With r2SCAN, we obtain for Zr2IrZn16 in No. 160 an electric field gradient V_zz at Ir of -4.97 ×10²¹ V/m², a η_Q(Ir) of 0.00, an Ir quadrupolar coupling magnitude of 98.0 MHz and a frequency of the uppermost Ir NQR line of 49.0 MHz.
With r²SCAN+rVV10, we obtain for IrBrCl2 in C2/m an electric field gradient V_zz at Ir of 3.38 ×10²¹ V/m², a η_Q(Ir) of 0.42, an Ir quadrupolar coupling magnitude of 66.6 MHz and a frequency of the uppermost Ir NQR line of 34.3 MHz.